Relaxed structures from a DFT study of a neutral Al atom on Si's site in clean Si(001)-2×1, strained by −1.5% in its plane

They can include metastable forms and reference structures, such as a clean host or a free molecule. Learned potentials proposed many of the starting structures, and made any amorphous part.

A slab (AlH32Si223, net moment 1 μB), relaxed in r2SCAN+rVV10 with the first 64 atoms held:
256
Lattice="15.1441 0 0 0 15.1441 0 0 0 32.5" pbc="T T F"
H 1.122 1.893 6
H 2.664 1.893 6
H 4.908 1.893 6
H 6.45 1.893 6
H 8.694 1.893 6
H 10.236 1.893 6
H 12.48 1.893 6
H 14.022 1.893 6
H 1.122 5.679 6
H 2.664 5.679 6
H 4.908 5.679 6
H 6.45 5.679 6
H 8.694 5.679 6
H 10.236 5.679 6
H 12.48 5.679 6
H 14.022 5.679 6
H 1.122 9.465 6
H 2.664 9.465 6
H 4.908 9.465 6
H 6.45 9.465 6
H 8.694 9.465 6
H 10.236 9.465 6
H 12.48 9.465 6
H 14.022 9.465 6
H 1.122 13.251 6
H 2.664 13.251 6
H 4.908 13.251 6
H 6.45 13.251 6
H 8.694 13.251 6
H 10.236 13.251 6
H 12.48 13.251 6
H 14.022 13.251 6
Si 0 1.893 6.98
Si 3.786 1.893 6.98
Si 7.572 1.893 6.98
Si 11.358 1.893 6.98
Si 0 5.679 6.98
Si 3.786 5.679 6.98
Si 7.572 5.679 6.98
Si 11.358 5.679 6.98
Si 0 9.465 6.98
Si 3.786 9.465 6.98
Si 7.572 9.465 6.98
Si 11.358 9.465 6.98
Si 0 13.251 6.98
Si 3.786 13.251 6.98
Si 7.572 13.251 6.98
Si 11.358 13.251 6.98
Si 0 0 8.354
Si 3.786 0 8.354
Si 7.572 0 8.354
Si 11.358 0 8.354
Si 0 3.786 8.354
Si 3.786 3.786 8.354
Si 7.572 3.786 8.354
Si 11.358 3.786 8.354
Si 0 7.572 8.354
Si 3.786 7.572 8.354
Si 7.572 7.572 8.354
Si 11.358 7.572 8.354
Si 0 11.358 8.354
Si 3.786 11.358 8.354
Si 7.572 11.358 8.354
Si 11.358 11.358 8.354
Si 1.893 0 9.724
Si 5.679 0 9.729
Si 9.465 0 9.723
Si 13.251 0.002 9.729
Si 1.893 3.786 9.723
Si 5.679 3.787 9.729
Si 9.465 3.786 9.723
Si 13.251 3.786 9.73
Si 1.893 7.572 9.723
Si 5.679 7.571 9.729
Si 9.465 7.571 9.722
Si 13.251 7.572 9.729
Si 1.893 11.358 9.723
Si 5.679 11.358 9.729
Si 9.465 11.358 9.723
Si 13.251 11.357 9.729
Si 1.893 1.893 11.094
Si 5.679 1.894 11.105
Si 9.465 1.893 11.093
Si 13.251 1.894 11.107
Si 1.893 5.679 11.095
Si 5.679 5.679 11.106
Si 9.465 5.679 11.094
Si 13.251 5.679 11.107
Si 1.894 9.465 11.094
Si 5.68 9.464 11.104
Si 9.465 9.465 11.092
Si 13.251 9.464 11.106
Si 1.893 13.251 11.095
Si 5.679 13.251 11.104
Si 9.465 13.251 11.094
Si 13.25 13.251 11.101
Si 0.007 1.893 12.474
Si 3.78 1.895 12.473
Si 7.579 1.894 12.473
Si 11.35 1.895 12.474
Si 0.007 5.679 12.474
Si 3.78 5.68 12.475
Si 7.58 5.679 12.475
Si 11.35 5.68 12.475
Si 0.007 9.463 12.473
Si 3.781 9.464 12.473
Si 7.58 9.463 12.472
Si 11.35 9.464 12.473
Si 0.002 13.251 12.471
Si 3.781 13.251 12.474
Si 7.579 13.251 12.473
Si 11.353 13.251 12.471
Si 0.004 -0.001 13.846
Si 3.772 0.001 13.847
Si 7.579 0 13.846
Si 11.343 0 13.846
Si 0.017 3.786 13.849
Si 3.78 3.787 13.849
Si 7.588 3.785 13.849
Si 3.772 7.573 13.849
Si 7.58 7.572 13.849
Si 11.34 7.573 13.849
Si 0.011 11.358 13.845
Si 3.783 11.357 13.847
Si 7.587 11.356 13.846
Si 11.352 11.358 13.845
Si 11.349 3.787 13.85
Si 0.009 7.571 13.85
Si 5.676 0.003 15.199
Si 9.46 -0.001 15.242
Si 13.244 0.005 15.2
Si 1.899 3.787 15.246
Si 5.686 3.787 15.201
Si 9.468 3.788 15.249
Si 13.256 3.787 15.199
Si 1.89 7.571 15.248
Si 5.676 7.572 15.201
Si 9.459 7.572 15.249
Si 13.244 7.572 15.199
Si 1.897 11.359 15.234
Si 5.688 11.354 15.202
Si 9.471 11.361 15.24
Si 13.253 11.35 15.201
Si 1.886 15.14 15.239
Si 1.889 1.887 16.62
Si 5.678 1.895 16.567
Si 9.466 1.89 16.627
Si 13.249 1.899 16.57
Si 1.901 5.678 16.634
Si 5.68 5.68 16.567
Si 9.458 5.681 16.637
Si 13.252 5.68 16.563
Si 1.892 9.472 16.62
Si 5.681 9.462 16.572
Si 9.468 9.472 16.625
Si 13.252 9.458 16.575
Si 1.9 13.246 16.621
Si 5.682 13.252 16.562
Si 9.457 13.251 16.628
Si 13.248 13.25 16.554
Si 3.809 1.888 17.963
Si 7.544 1.898 17.97
Si 11.386 1.901 17.977
Si 15.112 1.899 17.972
Si 3.827 5.679 17.98
Si 7.534 5.684 17.985
Si 11.391 5.679 17.969
Si 15.113 5.68 17.967
Si 3.81 9.465 17.965
Si 7.55 9.471 17.972
Si 11.386 9.459 17.979
Si 15.119 9.459 17.975
Si 3.825 13.245 17.969
Si 15.112 13.241 17.95
Si 7.534 13.254 17.98
Si 11.387 13.252 17.959
Si 3.817 3.772 19.337
Si 15.075 3.795 19.348
Si 3.868 7.583 19.343
Si 3.825 11.354 19.347
Si 11.388 11.365 19.338
Si 15.075 11.36 19.338
Si 3.862 15.138 19.339
Si 11.432 15.142 19.338
Si 15.12 15.13 19.318
Si 7.528 0.01 19.352
Si 7.481 3.782 19.351
Si 11.376 3.797 19.358
Si 7.536 7.585 19.354
Si 11.431 7.561 19.357
Si 15.142 7.564 19.351
Si 7.482 11.36 19.356
Si 9.489 0.007 20.608
Si 1.874 3.8 20.618
Si 9.421 3.82 20.632
Si 1.942 7.535 20.638
Si 9.487 7.563 20.632
Si 1.873 11.349 20.605
Si 9.436 11.37 20.602
Si 1.915 15.126 20.595
Si 5.639 3.771 20.809
Si 13.222 3.789 20.817
Si 5.704 7.612 20.808
Si 13.296 7.579 20.806
Si 13.225 11.366 20.807
Si 5.695 15.132 20.836
Si 13.292 15.121 20.791
Si 5.644 11.361 20.853
Si 1.882 1.882 21.922
Si 9.477 1.916 21.96
Si 1.897 5.655 22.041
Si 9.452 5.68 22.05
Si 1.901 9.453 21.95
Si 9.472 9.476 21.951
Si 1.894 13.241 21.961
Si 9.461 13.261 21.964
Si 5.623 1.892 22.213
Si 13.283 1.864 22.185
Si 13.28 5.692 22.22
Si 13.266 9.476 22.209
Si 13.265 13.248 22.231
Al 5.601 5.695 22.289
Si 5.672 9.466 22.253
Si 5.665 13.254 22.254
Si 11.318 1.74 23.46
Si 3.634 1.848 23.492
Si 7.627 1.902 23.466
Si 0.098 1.974 23.474
Si 0.068 5.534 23.54
Si 11.331 5.854 23.51
Si 3.669 9.378 23.527
Si 11.287 9.384 23.481
Si 7.689 9.547 23.506
Si 0.101 9.559 23.476
Si 0.1 13.112 23.516
Si 7.659 13.107 23.522
Si 3.679 13.402 23.53
Si 11.272 13.364 23.496
Si 7.627 5.666 23.62
Si 3.633 5.848 23.694
Si 2.781 11.393 24.247
Si 10.375 11.369 24.245
Si 0.986 15.122 24.242
Si 8.59 15.087 24.246
Si 2.704 3.841 24.299
Si 10.655 3.786 24.256
Si 0.932 7.555 24.282
Si 8.663 7.595 24.313
Si 8.388 3.752 24.671
Si 10.805 -0.001 24.995
Si 3.191 0.055 25.002
Si 0.482 3.728 25.025
Si 10.887 7.629 25.019
Si 0.569 11.327 25.002
Si 8.167 11.33 25.007
Si 3.1 7.664 25.097

A slab (AlH32Si223, net moment 1 μB), relaxed in r2SCAN+rVV10 with the first 64 atoms held:
256
Lattice="15.1441 0 0 0 15.1441 0 0 0 32.5" pbc="T T F"
H 1.122 1.893 6
H 2.664 1.893 6
H 4.908 1.893 6
H 6.45 1.893 6
H 8.694 1.893 6
H 10.236 1.893 6
H 12.48 1.893 6
H 14.022 1.893 6
H 1.122 5.679 6
H 2.664 5.679 6
H 4.908 5.679 6
H 6.45 5.679 6
H 8.694 5.679 6
H 10.236 5.679 6
H 12.48 5.679 6
H 14.022 5.679 6
H 1.122 9.465 6
H 2.664 9.465 6
H 4.908 9.465 6
H 6.45 9.465 6
H 8.694 9.465 6
H 10.236 9.465 6
H 12.48 9.465 6
H 14.022 9.465 6
H 1.122 13.251 6
H 2.664 13.251 6
H 4.908 13.251 6
H 6.45 13.251 6
H 8.694 13.251 6
H 10.236 13.251 6
H 12.48 13.251 6
H 14.022 13.251 6
Si 0 1.893 6.98
Si 3.786 1.893 6.98
Si 7.572 1.893 6.98
Si 11.358 1.893 6.98
Si 0 5.679 6.98
Si 3.786 5.679 6.98
Si 7.572 5.679 6.98
Si 11.358 5.679 6.98
Si 0 9.465 6.98
Si 3.786 9.465 6.98
Si 7.572 9.465 6.98
Si 11.358 9.465 6.98
Si 0 13.251 6.98
Si 3.786 13.251 6.98
Si 7.572 13.251 6.98
Si 11.358 13.251 6.98
Si 0 0 8.354
Si 3.786 0 8.354
Si 7.572 0 8.354
Si 11.358 0 8.354
Si 0 3.786 8.354
Si 3.786 3.786 8.354
Si 7.572 3.786 8.354
Si 11.358 3.786 8.354
Si 0 7.572 8.354
Si 3.786 7.572 8.354
Si 7.572 7.572 8.354
Si 11.358 7.572 8.354
Si 0 11.358 8.354
Si 3.786 11.358 8.354
Si 7.572 11.358 8.354
Si 11.358 11.358 8.354
Si 1.893 0 9.723
Si 5.679 0.001 9.729
Si 9.465 0 9.724
Si 13.251 0.002 9.729
Si 1.893 3.786 9.723
Si 5.679 3.786 9.729
Si 9.465 3.786 9.723
Si 13.251 3.786 9.73
Si 1.893 7.571 9.722
Si 5.679 7.571 9.729
Si 9.465 7.572 9.723
Si 13.251 7.572 9.729
Si 1.893 11.358 9.723
Si 5.679 11.358 9.729
Si 9.465 11.358 9.723
Si 13.251 11.357 9.729
Si 1.893 1.893 11.093
Si 5.679 1.894 11.105
Si 9.465 1.893 11.094
Si 13.251 1.894 11.107
Si 1.893 5.679 11.094
Si 5.679 5.679 11.106
Si 9.465 5.679 11.095
Si 13.252 5.679 11.106
Si 1.894 9.465 11.092
Si 5.679 9.464 11.105
Si 9.465 9.465 11.094
Si 13.252 9.464 11.106
Si 1.893 13.251 11.094
Si 5.679 13.251 11.104
Si 9.465 13.251 11.096
Si 13.252 13.251 11.101
Si 0.009 1.894 12.474
Si 3.778 1.894 12.473
Si 7.578 1.894 12.473
Si 11.35 1.894 12.474
Si 0.008 5.679 12.474
Si 3.779 5.68 12.475
Si 7.578 5.679 12.475
Si 11.352 5.68 12.474
Si 0.009 9.464 12.473
Si 3.779 9.464 12.472
Si 7.578 9.463 12.473
Si 11.351 9.464 12.473
Si 0.004 13.251 12.472
Si 3.779 13.252 12.473
Si 7.577 13.251 12.474
Si 11.356 13.251 12.471
Si 0.015 -0.001 13.846
Si 3.779 0.001 13.846
Si 7.586 0 13.847
Si 11.354 -0.001 13.845
Si 3.771 3.786 13.849
Si 7.578 3.786 13.849
Si 11.341 3.787 13.849
Si 0.018 7.572 13.849
Si 3.778 7.573 13.849
Si 7.586 7.572 13.849
Si 0.006 11.357 13.845
Si 3.771 11.357 13.846
Si 7.575 11.356 13.847
Si 11.347 11.359 13.845
Si 0.01 3.787 13.85
Si 11.35 7.572 13.85
Si 1.898 -0.001 15.242
Si 5.682 0.003 15.2
Si 13.258 0.005 15.199
Si 1.89 3.788 15.249
Si 5.673 3.787 15.201
Si 9.459 3.787 15.246
Si 13.247 3.787 15.199
Si 1.899 7.573 15.249
Si 5.682 7.572 15.201
Si 9.468 7.571 15.247
Si 13.258 7.572 15.199
Si 1.887 11.361 15.24
Si 5.67 11.354 15.202
Si 9.461 11.359 15.234
Si 13.249 11.35 15.2
Si 9.472 15.141 15.239
Si 1.893 1.89 16.627
Si 5.68 1.895 16.567
Si 9.47 1.887 16.621
Si 13.254 1.899 16.57
Si 1.9 5.681 16.637
Si 5.678 5.68 16.567
Si 9.457 5.679 16.634
Si 13.251 5.68 16.564
Si 1.891 9.472 16.625
Si 5.677 9.461 16.571
Si 9.466 9.473 16.62
Si 13.25 9.458 16.574
Si 9.458 13.246 16.621
Si 13.254 13.25 16.554
Si 1.902 13.252 16.628
Si 5.677 13.252 16.562
Si 3.814 1.898 17.97
Si 7.549 1.889 17.963
Si 11.39 1.899 17.972
Si 15.116 1.901 17.977
Si 3.824 5.684 17.985
Si 7.531 5.681 17.98
Si 11.39 5.68 17.966
Si 15.112 5.68 17.969
Si 3.808 9.47 17.972
Si 7.548 9.467 17.965
Si 11.383 9.459 17.974
Si 15.116 9.46 17.978
Si 7.533 13.246 17.969
Si 11.39 13.241 17.95
Si 3.824 13.253 17.98
Si 15.116 13.252 17.959
Si 7.541 3.773 19.337
Si 11.427 3.795 19.348
Si 7.488 7.585 19.343
Si 7.533 11.355 19.348
Si 11.428 11.359 19.337
Si 15.115 11.365 19.338
Si 7.496 15.139 19.339
Si 11.383 15.13 19.318
Si 15.071 15.143 19.337
Si 3.83 0.009 19.352
Si 3.877 3.781 19.351
Si 15.127 3.797 19.357
Si 3.822 7.584 19.354
Si 11.36 7.564 19.351
Si 15.072 7.562 19.356
Si 3.876 11.359 19.356
Si 1.869 0.005 20.608
Si 1.938 3.818 20.632
Si 9.484 3.8 20.618
Si 9.415 7.536 20.638
Si 1.87 7.561 20.633
Si 9.485 11.349 20.605
Si 1.922 11.366 20.603
Si 9.444 15.126 20.595
Si 5.719 3.772 20.809
Si 13.281 3.79 20.816
Si 5.653 7.612 20.808
Si 13.207 7.579 20.806
Si 13.278 11.367 20.806
Si 5.663 15.133 20.836
Si 13.211 15.122 20.791
Si 5.714 11.362 20.854
Si 9.477 1.882 21.922
Si 9.458 9.453 21.95
Si 1.883 1.914 21.959
Si 1.905 5.677 22.05
Si 9.46 5.656 22.041
Si 1.887 9.473 21.953
Si 9.465 13.241 21.96
Si 1.896 13.258 21.962
Si 5.734 1.893 22.214
Si 13.221 1.866 22.186
Si 13.224 5.693 22.22
Si 13.237 9.477 22.209
Si 13.238 13.249 22.23
Al 5.754 5.696 22.291
Si 5.685 9.467 22.254
Si 5.693 13.255 22.254
Si 0.042 1.744 23.46
Si 7.724 1.847 23.491
Si 3.731 1.912 23.469
Si 11.261 1.977 23.474
Si 11.29 5.536 23.538
Si 0.027 5.854 23.512
Si 0.072 9.384 23.482
Si 7.689 9.378 23.526
Si 3.67 9.553 23.51
Si 11.259 9.562 23.476
Si 3.697 13.112 23.52
Si 11.259 13.115 23.515
Si 0.086 13.365 23.497
Si 7.68 13.402 23.53
Si 3.728 5.669 23.62
Si 7.724 5.847 23.694
Si 0.981 11.369 24.247
Si 8.581 11.393 24.244
Si 2.769 15.095 24.243
Si 10.372 15.124 24.242
Si 0.712 3.789 24.255
Si 8.655 3.841 24.298
Si 2.697 7.6 24.315
Si 10.426 7.558 24.28
Si 2.977 3.758 24.688
Si 0.555 0.001 24.993
Si 8.168 0.055 25.002
Si 10.877 3.731 25.024
Si 0.472 7.629 25.02
Si 3.19 11.336 25.007
Si 10.792 11.329 25.002
Si 8.258 7.664 25.095

A slab (AlH32Si223, net moment 1 μB), relaxed in r2SCAN+rVV10 with the first 64 atoms held:
256
Lattice="15.1441 0 0 0 15.1441 0 0 0 32.5" pbc="T T F"
H 1.122 1.893 6
H 2.664 1.893 6
H 4.908 1.893 6
H 6.45 1.893 6
H 8.694 1.893 6
H 10.236 1.893 6
H 12.48 1.893 6
H 14.022 1.893 6
H 1.122 5.679 6
H 2.664 5.679 6
H 4.908 5.679 6
H 6.45 5.679 6
H 8.694 5.679 6
H 10.236 5.679 6
H 12.48 5.679 6
H 14.022 5.679 6
H 1.122 9.465 6
H 2.664 9.465 6
H 4.908 9.465 6
H 6.45 9.465 6
H 8.694 9.465 6
H 10.236 9.465 6
H 12.48 9.465 6
H 14.022 9.465 6
H 1.122 13.251 6
H 2.664 13.251 6
H 4.908 13.251 6
H 6.45 13.251 6
H 8.694 13.251 6
H 10.236 13.251 6
H 12.48 13.251 6
H 14.022 13.251 6
Si 0 1.893 6.98
Si 3.786 1.893 6.98
Si 7.572 1.893 6.98
Si 11.358 1.893 6.98
Si 0 5.679 6.98
Si 3.786 5.679 6.98
Si 7.572 5.679 6.98
Si 11.358 5.679 6.98
Si 0 9.465 6.98
Si 3.786 9.465 6.98
Si 7.572 9.465 6.98
Si 11.358 9.465 6.98
Si 0 13.251 6.98
Si 3.786 13.251 6.98
Si 7.572 13.251 6.98
Si 11.358 13.251 6.98
Si 0 0 8.354
Si 3.786 0 8.354
Si 7.572 0 8.354
Si 11.358 0 8.354
Si 0 3.786 8.354
Si 3.786 3.786 8.354
Si 7.572 3.786 8.354
Si 11.358 3.786 8.354
Si 0 7.572 8.354
Si 3.786 7.572 8.354
Si 7.572 7.572 8.354
Si 11.358 7.572 8.354
Si 0 11.358 8.354
Si 3.786 11.358 8.354
Si 7.572 11.358 8.354
Si 11.358 11.358 8.354
Si 1.893 0 9.723
Si 5.679 0 9.73
Si 9.465 0 9.722
Si 13.251 0 9.73
Si 1.893 3.787 9.722
Si 5.679 3.787 9.73
Si 9.465 3.786 9.722
Si 13.251 3.787 9.73
Si 1.893 7.571 9.722
Si 5.679 7.571 9.73
Si 9.465 7.572 9.722
Si 13.251 7.571 9.73
Si 1.893 11.358 9.723
Si 5.679 11.358 9.73
Si 9.465 11.358 9.722
Si 13.251 11.358 9.73
Si 1.893 1.894 11.091
Si 5.68 1.894 11.106
Si 9.465 1.894 11.092
Si 13.25 1.894 11.106
Si 1.893 5.679 11.094
Si 5.68 5.679 11.107
Si 9.465 5.679 11.093
Si 13.25 5.679 11.107
Si 1.893 9.464 11.091
Si 5.68 9.464 11.106
Si 9.465 9.464 11.092
Si 13.25 9.464 11.106
Si 1.893 13.251 11.093
Si 5.68 13.251 11.107
Si 9.465 13.251 11.092
Si 13.251 13.251 11.107
Si 0.008 1.895 12.471
Si 3.778 1.895 12.472
Si 7.58 1.894 12.473
Si 11.35 1.896 12.473
Si 0.008 5.679 12.474
Si 3.779 5.679 12.474
Si 7.581 5.679 12.475
Si 11.349 5.679 12.475
Si 0.008 9.463 12.472
Si 3.778 9.463 12.471
Si 7.581 9.463 12.473
Si 11.35 9.464 12.473
Si 3.778 13.25 12.474
Si 0.008 13.252 12.474
Si 7.581 13.251 12.474
Si 11.349 13.252 12.474
Si 0.008 0.005 13.845
Si 3.768 0.002 13.844
Si 7.582 0.001 13.846
Si 11.339 0.002 13.847
Si 0.015 3.786 13.849
Si 3.778 3.787 13.849
Si 7.591 3.786 13.849
Si 0.008 7.571 13.849
Si 3.771 7.572 13.849
Si 11.339 7.572 13.849
Si 0.018 11.356 13.844
Si 3.778 11.354 13.845
Si 7.591 11.356 13.847
Si 11.348 11.357 13.846
Si 11.347 3.787 13.85
Si 7.583 7.571 13.85
Si 1.887 0.003 15.244
Si 5.673 -0.001 15.19
Si 9.46 0.005 15.249
Si 13.245 0.01 15.193
Si 1.897 3.786 15.247
Si 5.686 3.786 15.197
Si 13.254 3.788 15.199
Si 1.889 7.572 15.247
Si 5.676 7.57 15.199
Si 13.245 7.572 15.197
Si 5.685 11.348 15.193
Si 1.899 11.355 15.244
Si 9.47 11.353 15.249
Si 13.257 11.359 15.19
Si 9.469 3.788 15.254
Si 9.461 7.571 15.254
Si 5.674 13.245 16.546
Si 13.256 13.257 16.546
Si 1.89 1.894 16.633
Si 5.681 1.89 16.557
Si 9.463 1.896 16.641
Si 13.238 1.899 16.567
Si 1.893 5.679 16.631
Si 5.685 5.677 16.564
Si 9.465 5.679 16.642
Si 13.245 5.68 16.564
Si 1.896 9.464 16.633
Si 5.692 9.459 16.567
Si 9.467 9.463 16.64
Si 13.249 9.468 16.557
Si 1.893 13.251 16.623
Si 9.465 13.251 16.626
Si 3.825 1.886 17.965
Si 7.53 1.895 17.976
Si 11.386 1.912 17.991
Si 15.099 1.9 17.968
Si 3.824 5.674 17.967
Si 7.536 5.676 17.983
Si 11.394 5.682 17.983
Si 15.106 5.684 17.967
Si 7.544 9.446 17.991
Si 3.831 9.458 17.968
Si 11.4 9.463 17.975
Si 15.105 9.472 17.965
Si 3.821 13.246 17.96
Si 7.527 13.24 17.952
Si 11.403 13.263 17.952
Si 15.109 13.257 17.96
Si 11.432 0 19.341
Si 15.107 0.003 19.336
Si 3.817 3.779 19.339
Si 15.051 3.794 19.342
Si 3.88 7.564 19.342
Si 15.113 7.579 19.339
Si 3.823 11.355 19.336
Si 7.498 11.358 19.34
Si 11.406 11.375 19.324
Si 15.068 11.367 19.337
Si 3.862 15.135 19.338
Si 7.525 15.127 19.325
Si 7.501 3.785 19.358
Si 11.351 3.804 19.379
Si 7.579 7.554 19.379
Si 11.429 7.574 19.357
Si 1.916 0.001 20.597
Si 1.86 3.777 20.59
Si 1.926 7.581 20.59
Si 1.87 11.358 20.596
Si 9.458 11.391 20.582
Si 9.472 15.109 20.583
Si 9.408 3.823 20.668
Si 9.523 7.532 20.666
Si 13.279 0.003 20.819
Si 5.647 3.774 20.824
Si 13.209 3.794 20.83
Si 5.722 7.564 20.83
Si 13.283 7.585 20.823
Si 5.651 11.355 20.819
Si 13.227 11.377 20.818
Si 5.704 15.126 20.818
Si 9.463 1.864 21.879
Si 1.893 5.679 21.919
Si 9.466 9.491 21.878
Si 1.893 13.251 21.945
Si 1.885 1.892 21.954
Si 1.901 9.466 21.953
Si 9.465 13.249 21.972
Si 5.657 1.875 22.226
Si 13.253 1.896 22.228
Si 5.619 5.664 22.243
Si 13.311 5.694 22.243
Si 5.677 9.462 22.227
Si 13.273 9.483 22.225
Si 5.68 13.24 22.244
Si 13.25 13.263 22.245
Al 9.465 5.679 22.265
Si 11.225 1.811 23.419
Si 7.678 1.898 23.436
Si 7.704 9.548 23.419
Si 11.252 9.463 23.433
Si 3.678 1.769 23.511
Si 0.092 2.01 23.509
Si 0.146 5.57 23.49
Si 3.64 5.788 23.49
Si 3.694 9.349 23.509
Si 0.108 9.59 23.51
Si 0.105 13.146 23.499
Si 7.664 13.082 23.529
Si 3.681 13.357 23.5
Si 11.267 13.422 23.53
Si 7.396 5.559 23.773
Si 11.536 5.796 23.775
Si 0.991 0.007 24.246
Si 2.781 3.773 24.244
Si 1.005 7.585 24.244
Si 2.796 11.351 24.246
Si 10.339 11.43 24.246
Si 8.59 15.075 24.246
Si 10.517 3.861 24.26
Si 8.406 7.497 24.264
Si 8.264 3.704 24.829
Si 10.662 7.654 24.818
Si 10.796 0.076 25.005
Si 0.574 3.791 25.004
Si 3.212 7.567 25.003
Si 8.133 11.283 25.005
Si 0.585 11.37 25.005
Si 3.201 15.133 25.005
